Calculated properties

Task: estimate the HSE06 result for NaNbS₃ (sodium niobium sulfide) (Amm2).
Answer: calculated energy gap 0.15 eV

Task: estimate the r2SCAN result for KMgCuS₂ (potassium magnesium copper sulfide) (P2/c) (at 4.5 GPa).
Answer: distance from magnesium to the furthest atom in its first coordination sphere 2.429 Å and relative change in volume ΔV/V0 -13.42 %

Task: estimate the r2SCAN result for LaScPt₂Ge₂ (lanthanum scandium platinum germanide) (P3̄m1).
Answer: V/N 19.9 A^3/atom

Q: What does HSE06 give for CsRbGe₂F₆ (Pm) (constrained to the CsKGe₂F₆ lattice)?
A: The average nearest-neighbor distance is 2.067 Å and the average distance from the Rb site to its 9 nearest neighbors is 3.092 Å.

Q: What does PET-OMat-S (machine-learned potential) give for Cs₂SrFeO₆ (cesium strontium iron oxide) (Fm3̄m) (remark: not the ground state)?
A: The V/N is 17.2 A^3/atom.

Task: estimate the r2SCAN+D4 result for CdMgS₂ (cadmium magnesium sulfide) (P4/mmm).
Answer: formation energy from the elements -1.24 eV per atom

Q: What does r2SCAN give for the Ti-Ta-Hf-Ru compound TiTaHfRu₃ (P3m1)?
A: The V/N is 15.7 A^3/atom.

Q: What does HSE06 give for the Ba-Sr-Ga compound BaSr₂Ga (P4mm) (remark: doubtful: it includes the strain energy of another functional's geometry)?
A: The formation energy from the elements is -0.19 eV per atom.

Task: estimate the r2SCAN+SOC result for K4ZnSb2 (R-3m).
Answer: average electron effective mass 0.25 m_e

Q: What does HSE06 give for Zn3Ta2O8 (Cmce)?
A: The crystallographic density Dx is 7.132 g/cm3, the average nearest-neighbor distance is 1.899 Å, the cell length a is 6.210 Å, the lattice parameter b is 12.04 Å, the c-axis length is 8.547 Å and the average distance d_avg from Ta to the 4 nearest atoms is 1.855 Å.

Q: What does PBEsol give for AgCu2Ti (I-4m2)?
A: The stiffness matrix element C13 is 136.5 GPa, the stiffness matrix element C33 is 173.5 GPa, the stiffness matrix element C44 is 83.58 GPa, the free-carrier plasma energy averaged over all directions is 3.869 eV, the bare in-plane plasma frequency ωp,ab is 4.304 eV and the c-axis Drude plasma frequency is 2.805 eV.

Task: estimate the PET-OMat-S (machine-learned potential) result for Cs₂InBiIBr₅ (P1).
Answer: formation energy from the elements -1.30 eV per atom

Task: estimate the PBEsol result for Ca2Rh6GaSnGe2 (P-6m2) (remark: doubtful: the cell and its end members may not have kept one structure).
Answer: enthalpy of mixing ΔH_mix from the P6̄m2 end members CaRh₃GaGe and CaRh₃SnGe 8.663 meV/atom

Task: estimate the r2SCAN result for Sr2Pt3Ge (R-3m).
Answer: formation energy from the elements -0.88 eV per atom

Q: What does r2SCAN give for Zr₃Te (zirconium telluride) (Pm3̄n)?
A: The formation energy from the elements is -0.42 eV per atom.

Q: What does PBEsol give for NaSnAlF₆ (sodium tin aluminum fluoride) (P1)?
A: The speed of sound (shear waves, polycrystal) is 1.814 km s⁻¹ and the elastic Debye temperature θD is 246.8 K.

Q: What does HISS+SOC give for Ta3Rh (Pm-3n)?
A: The V/N is 16.8 A^3/atom.

Q: What does PBEsol+DMFT give for CoNi7 (Cmmm)?
A: The largest screened d-shell local moment in the paramagnetic phase is 1.424 μ_B, the largest instantaneous d-shell magnetic moment is 1.805 μ_B and the mass enhancement m*/m is 2.669.

Task: estimate the AM05 result for CsNa2Sc3Se6 (Cm).
Answer: V/N 25.6 A^3/atom

Q: What does r2SCAN give for alpha-quartz SiO2 (P3221) (+1% uniaxial strain along [0001])?
A: The strain energy per atom is 0.405 meV/atom and the longitudinal stress in uniaxial tension (+) or compression (−) is 1.026 GPa.

Task: estimate the PBEsol result for the Li-Al compound Li₄Al₃ (Immm).
Answer: N(E) within ~0.2 eV of EF 0.332 states/eV per atom

Q: What does SevenNet-l3i5 (machine-learned potential) give for MgCN₂ (magnesium cyanamide) (P6₃/mmc) (-2.4% uniaxial deformation along [11̄00])?
A: The strain energy per atom is 2.060 meV/atom and the longitudinal stress in uniaxial tension (+) or compression (−) is -2.462 GPa.

Q: What does r2SCAN+rVV10 give for Au₂ZnGeTe₄ (I4̄)?
A: The calculated energy gap is 0.00 eV.

Task: estimate the HSE03 result for LiICl2 (R-3m).
Answer: calculated energy gap 2.97 eV

Task: estimate the LDA result for ZnCd3Te3Se (R3m).
Answer: average electron effective mass 0.04 m_e

Q: What does r2SCAN+SOC give for the Sr-Pt-Ga compound Sr₂Pt₂Ga (C2/m)?
A: The N(E) within ~0.4 eV of EF is 0.413 states/eV per atom.

Q: What does PBEsol give for MgNa₂SiSe₄ (I4̄2m)?
A: The lowest Γ-point phonon frequency excluding acoustic modes (imaginary reported as negative) is 50.36 cm^-1, the mean electronic dielectric constant ε∞ is 4.502 and the static refractive index n(0) averaged over directions is 2.122.

Q: What does PBEsol give for the Sr-Zn-In compound Sr₂ZnIn₃ (Cm)?
A: The vL (polycrystal) is 3.642 km s⁻¹, the speed of sound (shear waves, polycrystal) is 2.175 km s⁻¹ and the elastic Debye temperature θD is 238.5 K.

Q: What does r2SCAN give for TiGaSi (titanium gallium silicide) (Cmcm)?
A: The cell length a is 3.646 Å, the lattice parameter b is 13.59 Å, the c-axis length is 3.619 Å, the crystallographic density Dx is 5.396 g/cm3, the average nearest-neighbor distance is 2.546 Å and the d_min(Ga–first shell) is 2.570 Å.

Task: estimate the PBEsol result for RbSr₂TlI₆ (rubidium strontium thallium iodide) (R3).
Answer: elastic Debye temperature θD 89.58 K

Task: estimate the PBE0 result for zinc-blende scandium nitride (F4̄3m).
Answer: calculated energy gap 4.36 eV
In experiments on ScN (Fm-3m), the band gap is 0.9 eV.

Q: What does HSE06 give for Y₄In₃GaSe₂ (yttrium indium gallium selenide) (Pm)?
A: The formation energy from the elements is -1.10 eV per atom.